Simulation summary

Formula, Space group, Functional, Remark, Result
Ti3AgN, "Cmcm, No. 63", DFT-r2SCAN, -, CIE L* 78; color coordinate a* 2; CIELAB b* 4; CIELAB chroma 4
Sc5Rh6Ga, "Immm, No. 71", DFT-r2SCAN, -, average Bader volume of Sc 9.8 Å^3; average Bader volume of Rh 21.4 Å^3; average Bader volume of Ga 13.8 Å^3
BaTa2As2, "I4/mmm, No. 139", DFT-r2SCAN, -, interband contribution to ε2 at 3 eV 12; interband contribution to ε2 at 5 eV 7.8
Mg5Pd6Sn, "Cmmm, No. 65", DFT-r2SCAN, -, partial DOS of Pd 4d states at EF per eV and Pd atom 0.21; partial DOS of Sn 5s states at EF per eV and Sn atom 0.095; partial DOS of Sn 5p states at EF per eV and Sn atom 0.61
Mn2RhPd9, "P4/mmm, No. 123", r2SCAN + SOC, -, anisotropy constant K 0.21 MJ/m³; magnetic anisotropy energy (MAE) 0.12 meV per magnetic atom; magnetocrystalline anisotropy field μ₀H_A 0.65 T; magnetic hardness parameter √(K/(μ₀M_s²)) 0.63; theoretical maximum energy product 133 kJ/m³; spin magnetization μ₀M 0.82 T
AlB2-type MgB2, P6/mmm, DFT-r2SCAN, -, density of states at the Fermi level 0.22 per eV per atom
TlNp(SO4)2, "C2/m, No. 12", DFT-r2SCAN, -, hull distance 0.0 meV atom⁻¹; cohesive energy (E_coh) 4.86 eV per atom; mass density 5.46 g/cm³; energy of formation including the spin-orbit interaction -1.898 eV per atom
TbTmGeI2, "P3m1, No. 156", r2SCAN+rVV10 shifted to the HSE06 gap, 4f levels left out, "calculated blueshift of the absorption onset from the bandgap 0.48 eV; photon energy hν at the 10 per micron onset of direct absorption 0.99 eV; linear absorption coefficient (direct transitions, 589 nm) 29 per μm; theoretical maximum power conversion efficiency of a 0.5 μm thick solar cell from direct absorption 9.5 %"
HoHTe, "P-6m2, No. 187", DFT-r2SCAN, -, average Bader volume of Ho 15.6 Å^3; average Bader volume of H 8.2 Å^3; average Bader volume of Te 33.6 Å^3
TiGeSe3, "P-1, No. 2", r2SCAN+rVV10, -, mean atomic volume 23.0 Å^3/atom
La2Ni4CuAs3, "P-4m2, No. 115", DFT-r2SCAN, -, CIE L* 73; color coordinate a* 2; CIELAB b* 1; CIELAB chroma 3
MnSeO4, "Cmcm, No. 63", r2SCAN+U shifted to the HSE06 gap, -, "photon energy hν at the 1 per micron onset of direct absorption 4.34 eV; calculated blueshift of the absorption onset from the bandgap 0.68 eV; photon energy hν at the 10 per micron onset of direct absorption 4.91 eV; linear absorption coefficient (direct transitions, 589 nm) 0.00 per μm; theoretical maximum power conversion efficiency of a 0.5 μm thick solar cell from direct absorption 0.0 %"
C16H14K2N6O5, "C2, No. 5", r2SCAN+rVV10, -, calculated energy gap 3.27 eV
PdAu2Sn6, "C2/m, No. 12", DFT-r2SCAN, -, n(Sn 5p) per atom summed over filled states 2.5; centroid of the occupied Sn 5p PDOS (EF = 0) -3.38 eV
Ba2TaNb4O9, "P4/mmm, No. 123", DFT-r2SCAN, -, mean atomic volume 13.4 Å^3/atom
La6MgGa, "I4/mmm, No. 139", DFT-r2SCAN, "metallic, and in good metals electrons carry most of the heat", Pugh's ratio B/G 1.78; compressional wave velocity 3.08 km/s; vt 1.75 km/s; mean sound velocity vm 1.94 km/s; TD 179 K; minimum lattice thermal conductivity 0.35 W m-1 K-1